Compound  Functional  Remark  Energy relative to the I4/mmm structure [meV/atom]
low cristobalite (SiO2)  PBE+rVV10L  doubtful: it includes the strain energy of another functional's geometry  -20.04